| compound | space group | theory | result |
|---|---|---|---|
| Y5Cu2Sn | I4/mcm | r2SCAN | yttrium 4d occupation number per atom 2.1; DOS-weighted average of E − EF over occupied Y 4d states -1.47 eV; copper 3d occupation number per atom 9.7; DOS-weighted average of E − EF over occupied Cu 3d states -3.25 eV; tin 5s occupation number per atom 1.3; DOS-weighted average of E − EF over occupied Sn 5s states -7.54 eV |
| V3Cr3Si2 | R32 | r2SCAN | vanadium 3d occupation number per atom 4.0; DOS-weighted average of E − EF over occupied V 3d states -1.98 eV; chromium 3d occupation number per atom 5.3; DOS-weighted average of E − EF over occupied Cr 3d states -1.97 eV; silicon 3p occupation number per atom 3.1; DOS-weighted average of E − EF over occupied Si 3p states -3.98 eV |